Simulation summary

r²SCAN on r²SCAN+rVV10 geometries gives a surface Rh atom (bonded to 9 Rh, and to 2 C of the adsorbate; 0.2 Å above the adsorbate-free surface's top heavy atom) beside intact adsorbed C2H4 on bare Rh(111) (coverage 1.01 per nm²) a ground-state QTAIM charge of Rh of 0.06 e and a final-state Bader charge of Rh, including the core-hole charge of -0.06 e.